Computed values

the elementary step HCOOH* → COOH* + H* on F-covered Mo(110) with 10.7 preadsorbed F atoms per nm² (1.12 nm² cell) was studied in harmonic transition-state theory on optB88-vdW//rev-vdW-DF2 (remark: the same calculation in rev-vdW-DF2 missed its lab check on clean surfaces' barriers; the layer rearranges into a higher form than its reference, and a lower one may exist; the layer has a lower arrangement that the search missed; the barrier may be too high, as the path starts above the reactants' lowest state), where its log10 k_fwd (s⁻¹) at 200 °C equals 8.5, its log10 k_fwd (s⁻¹) at 300 °C equals 9.3, its log10 k_fwd (s⁻¹) at 400 °C equals 9.8 and its common logarithm of the rate constant of the back reaction in s⁻¹ per site, at 300 °C and unit coverages equals 3.6.

the reaction CH2C(C)CH* + O* → CH2C(C)C* + OH* on Ru(10-15) was studied in harmonic transition-state theory on r2SCAN+rVV10//rev-vdW-DF2 (remark: the same calculation in rev-vdW-DF2 missed its lab check on barriers), where its log10 k_fwd (s⁻¹ per site, unit coverages) at 200 °C equals -1.9, its log10 k_fwd (s⁻¹ per site, unit coverages) at 300 °C equals 0.8, its log10 k_fwd (s⁻¹ per site, unit coverages) at 400 °C equals 2.7 and its common logarithm of the rate constant of the back reaction in s⁻¹ per site, at 300 °C and unit coverages equals 2.1.